Q: What does r2SCAN+SOC give for NbVInC in P3̄m1, no. 164?
A: The E_form is -0.49 eV atom⁻¹.

Q: What does LDA (VWN) give for the (001) surface of UMoC2 in Pnma (16.5 Å film) (remark: doubtful: it includes the strain energy of another functional's geometry)?
A: The surface formation energy is 3.41 J/m^2.

Q: What does HSE06 give for CdSb₆S₈I₄ in P1̄, no. 2?
A: The calculated maximum bandgap in the neighbourhood of the Fermi energy is 2.084 eV and the calculated energy gap between occupied and unoccupied states is 2.084 eV.

Q: What does r2SCAN give for the CoNiCu (100) surface in P4/nmm, no. 129 (6.2 Å thick film) (remark: doubtful: it includes the strain energy of another functional's geometry)?
A: The surface formation energy is 2.26 J/m^2.

Task: estimate the PBEsol+SOC result for the Sc₂TiMnSi₂ (001) surface in P4̄m2, no. 115 (7.0 Å thick film).
Answer: net spin moment 0.20 μB/atom

Task: estimate the r2SCAN result for substitutional Sn on the In site in Bi2Te3-type diindium tritelluride (1/14 substitution).
Answer: DOS within ~0.4 eV of EF 0.305 states/eV per atom

Q: What does PBEsol give for substitutional P on the O site in spinel Mg₂VO₄ (1/16 substitution)?
A: The DOS within ~0.4 eV of EF is 0.294 states/eV per atom, the degree of spin polarisation around EF is 95.81 %, the total magnetic moment per cell is 3 μ_B and the largest local spin magnetic moment μ_spin is 0.955 μ_B.

Task: estimate the PBEsol result for a neutral Pt antisite on the W site in WPt₆In in P4/mmm, no. 123 (calculated in a cell of 32 atoms).
Answer: DOS within ~0.4 eV of EF 0.612 states/eV per atom

Q: What does MACE-MPA-0 (machine-learned potential) give for LiMoOsAl in F4̄3m, no. 216?
A: The E_form is -0.26 eV atom⁻¹.

Q: What does r2SCAN give for a neutral In vacancy (site 1 of 5) in In5GaAl2As8 in Pm (32-atom cell, from the pure elements) (remark: doubtful)?
A: The E_form is 3.80 eV.

Q: What does r2SCAN+rVV10 give for the ZnMoF₆ (112̄0) surface in R3̄, no. 148 (7.8 Å thick film)?
A: The vacuum work function is 6.11 eV.

Q: What does r2SCAN+SOC give for the CeAgCd₂ (110) surface in Fm3̄m, no. 225 (5.0 Å thick film)?
A: The vacuum work function is 3.58 eV.

Task: estimate the r2SCAN result for substitutional Sn on the Al site (site 1 of 2) in In₂GaAl₃Sb₆ in Pmm2, no. 25 (1/6 substitution) (remark: doubtful).
Answer: substitutional energy 1.09 eV

Task: estimate the HSE12s result for the Nb₅Cr (010) surface in Cmmm, no. 65 (6.7 Å thick film).
Answer: calculated bandgap energy 0.00 eV

Task: estimate the PBEsol result for Li₂InSbSe₄ in I4̄m2, no. 119.
Answer: DOS within ~0.2 eV of EF 0.124 states/eV per atom

Task: estimate the BEEF-vdW result for a film, in (110) orientation, of ScNi (thickness ~9 Å, Pt replacing the outermost Ni atoms).
Answer: calculated bandgap energy 0.00 eV

Q: What does HSE06 give for TiRu₄NiAl₂ in R3̄m, no. 166?
A: The DOS within ~0.4 eV of EF is 0.407 states/eV per atom.

Q: What does PBEsol give for substitutional Br on the As site (6-fold site) in WAs₂ (tungsten diarsenide) in C2/m, no. 12 (1/24 substitution) (remark: doubtful: the cell isn't fully relaxed)?
A: The substitutional energy is 2.04 eV.

Task: estimate the r2SCAN+SOC result for the Nb₃Ru (010) surface in Immm, no. 71 (9.0 Å thick film).
Answer: DOS within ~0.2 eV of EF 0.815 states/eV per atom

Q: What does r2SCAN give for the (112̄0) surface plane of Mo₂C (dimolybdenum carbide) in R3̄m, no. 166 (7.4 Å thick film)?
A: The mean NN distance is 2.054 angstrom, the geometric slab thickness excluding atomic radii is 6.005 angstrom and the shortest interatomic contact is 1.986 angstrom.

Task: estimate the r2SCAN+rVV10 result for the Ba₂IrNiZn₆ (112̄0) surface in R3̄m, no. 166 (6.6 Å thick film).
Answer: calculated bandgap energy 0.00 eV

Task: estimate the r2SCAN result for substitutional Cr on the vanadium site in Cu3Au-type VPt₃ (1/8 substitution).
Answer: substitutional energy 0.57 eV

Q: What does PBEsol give for Gd₃CuO₆ in P1̄, no. 2?
A: The bulk modulus is 135 GPa.

Task: estimate the HSE06 result for the (110) surface of Rh4Co in I4/m (4.2 Å film).
Answer: calculated bandgap energy 0.00 eV

Task: estimate the r2SCAN result for substitutional Zr on the Hf site in HfPdSi in Pnma, no. 62 (1/16 substitution).
Answer: substitutional energy -0.20 eV

Q: What does r2SCAN give for a film, in (110) orientation, of Fe₄Ge (thickness ~9 Å, Os replacing the outermost Fe atoms) (remark: doubtful)?
A: The vacuum work function is 4.82 eV.

Task: estimate the r2SCAN result for NaMg₇C₁₂ in C2/m, no. 12 (pair in the close arrangement).
Answer: largest local spin magnetic moment μ_spin 0.076 μ_B

Task: estimate the HSE06 result for ordered Cs₀.₅Na₂.₅Bi in P3m1, no. 156.
Answer: mean atomic volume 37.5 Å³ per atom

Q: What does PBEsol give for Hf6GaBi2 in P-62m?
A: The bulk modulus is 118 GPa.

Q: What does r2SCAN give for the PdTeSe (010) surface in P2₁/m, no. 11 (7.8 Å thick film)?
A: The vacuum work function is 4.75 eV.

Q: What does SevenNet-0 (machine-learned potential) give for substitutional La on the Ca site in Ca₂RuZn₃ in R3̄m, no. 166 (1/8 substitution)?
A: The substitutional energy is -0.42 eV.

Task: estimate the HSE06 result for Rb₂MgCrH₆ in P3̄m1, no. 164.
Answer: net spin moment 0.20 μB/atom